CH₂CH/β-Mo₂N(001) (mixed Mo/N termination); rev-vdW-DF2; shortest bond from adsorbate C to surface Mo 2.11 Å; shortest bond from adsorbate H to surface Mo 2.15 Å; longest C-H bond length within the adsorbate 1.14 Å; C-C bond length within the adsorbate 1.46 Å
CHC(O)CHC/Mo(110) adsorption system; rev-vdW-DF2; shortest bond from adsorbate C to surface Mo 2.11 Å; shortest bond from adsorbate O to surface Mo 2.09 Å; longest C-C bond length within the adsorbate 1.48 Å; C-H bond length within the adsorbate 1.10 Å; C-O bond length within the adsorbate 1.39 Å
surface-bound CH₃CCH on silicon-terminated Mo₃Si(110); rev-vdW-DF2; shortest bond from adsorbate C to surface Mo 2.15 Å; shortest bond from adsorbate C to surface Si 1.88 Å; longest C-H bond length within the adsorbate 1.11 Å; longest C-C bond length within the adsorbate 1.51 Å
3-hexyne adsorbed on bare α-MoO3(010), associative (non-dissociative) adsorption at 0.77 nm⁻²; r²SCAN+rVV10 (remark: electrons probably enter the slab's conduction band, so it's sensitive to the cell and method; a bond of the surface opens); shortest bond from adsorbate C to surface Mo 2.22 Å; shortest bond from adsorbate C to surface O 1.30 Å; largest change in C-C bond length on adsorption 0.230 Å; largest change in C-H bond length on adsorption -0.014 Å